First-principles data

monoclinic HfO<sub>2</sub> in P2<sub>1</sub>/c, no. 14, O vacancy adjacent to W substituting for Hf, on the O site with 3 Hf neighbours at a mean 2.08 Å, net spin 2 μB at charge -2 and 1 μB at charge -3 by r2SCAN (remark: the spin is unsure; the host also self-traps holes; such values missed their lab check) => free-to-bound emission linewidth at 0 K (hole capture in charge state -3) 0.44 eV
wurtzite AlN in P6<sub>3</sub>mc, no. 186, As substituting for N, net spin 2 μB at charge +2 and 1 μB at charge +1 by DD-r²SCAN (remark: the spin is unsure; such values missed their lab check) => emission FWHM at 0 K for electron capture in charge state +2 0.51 eV